According to r2SCAN, MgCu2SiS4 in I-42m (+1.5% biaxial strain in the (001) plane) has a static dielectric constant ε_0 of 8.
According to PBEsol, HgNa4Sb2 in R-3m (remark: doubtful) has a static dielectric constant ε_0 of 11.
At the r2SCAN level, orthorhombic silver aluminum oxide (-2.4% (001) biaxial strain) shows a static dielectric constant ε_0 of 9.
According to PBEsol, CdCaSi2N4 in I-4 has a static dielectric constant ε_0 of 13.
According to r2SCAN, CaZrGeO5 in C2/c (+1.6% biaxial strain in the (001) plane) has a static dielectric constant ε_0 of 21.
In experiments on unstrained Si2N2O (Cmc21), the static permittivity is 4.8 (ceramic, at 10 GHz). According to PBEsol, Si2N2O in Cmc21 (+3.38% shear strain between [001] and [100]) has a static dielectric constant ε_0 of 6.
At the PBEsol level, ordered MgSe0.4Te0.6 in I-4m2 (uniaxial [001] strain of -0.8%) shows a static dielectric constant ε_0 of 8.
At the r2SCAN level, silver lanthanum molybdate (LaAgMo2O8) in I-4 (at a pressure of 20 GPa) shows a static dielectric constant ε_0 of 16.
According to PBEsol, NbCuAg2Te4 in P-42m has a static dielectric constant ε_0 of 9.
At the r2SCAN level, WPtBaO6 in P312 shows a static dielectric constant ε_0 of 14.
At the PBEsol level, MgPbSeTe in R3m (remark: doubtful) shows a static dielectric constant ε_0 of 45.
According to PBEsol, Al6P5As in C222 has a static dielectric constant ε_0 of 11.
At the r2SCAN level, elpasolite LuNaCs2F6 shows a static dielectric constant ε_0 of 7.
At the LDA level, CdSiN2 in I-42d shows a static dielectric constant ε_0 of 11.
At the r2SCAN level, TiCu4Te4 in I-42m (+1.5% uniaxial deformation along [110], cell otherwise fixed) shows a static dielectric constant ε_0 of 13.
At the N12 level, Ir4Sb3AsSe4 in R3 shows a static dielectric constant ε_0 of 24.